First-principles data

- V2Fe3Al (space group P4/mmm): AM05 density of states within about 0.4 eV of the Fermi level 0.923 states/eV per atom, spin polarisation near the Fermi level 29.00 %, largest spin moment on one atom 0.831 μB
- CuRhPt4Al6 (space group I4/mmm): r²SCAN density of states within about 0.4 eV of the Fermi level 0.316 states/eV per atom
- Al5Rh (space group I4/mcm, tetragonal): HSEsol density of states within about 0.4 eV of the Fermi level 0.238 states/eV per atom
- B8Mn3W (space group Fmmm, orthorhombic): r²SCAN density of states within about 0.4 eV of the Fermi level 0.333 states/eV per atom, spin polarisation near the Fermi level 29.30 %, highest zone-centre vibration of the computed cell 885.7 cm⁻¹, largest spin moment on one atom 3.427 μB
- GeIr6Si (space group I-42m, tetragonal): WC density of states within about 0.4 eV of the Fermi level 0.616 states/eV per atom
- Nb6Mn4CoPd (space group I4/mmm): r²SCAN density of states within about 0.4 eV of the Fermi level 0.925 states/eV per atom, spin polarisation near the Fermi level 12.25 %, largest spin moment on one atom 2.767 μB
- LaBiRuAlO6 (space group R3): GGA-PBEsol density of states within about 0.4 eV of the Fermi level 0.399 states/eV per atom, spin polarisation near the Fermi level -55.57 %, shear modulus (Hill average) 64.29 GPa, Young's modulus (Hill average) 172.7 GPa, highest zone-centre vibration of the computed cell 705.1 cm⁻¹, largest spin moment on one atom 0.609 μB
- La4Pt3O8 (space group I4/mmm): HSE density of states within about 0.4 eV of the Fermi level 0.151 states/eV per atom
- CoMo2Nb3 (space group P4/mmm, tetragonal): HISS density of states within about 0.4 eV of the Fermi level 0.520 states/eV per atom
- Pt3Au6Zn2Hg (space group Cmm2): DFT-LDA density of states within about 0.4 eV of the Fermi level 0.315 states/eV per atom
- Al2Co2Ti (space group I4/mmm, tetragonal): rev-vdW-DF2 density of states within about 0.4 eV of the Fermi level 1.028 states/eV per atom, spin polarisation near the Fermi level -32.44 %, largest spin moment on one atom 1.299 μB
- C2CoLu (space group Amm2, orthorhombic): N12 density of states within about 0.4 eV of the Fermi level 0.397 states/eV per atom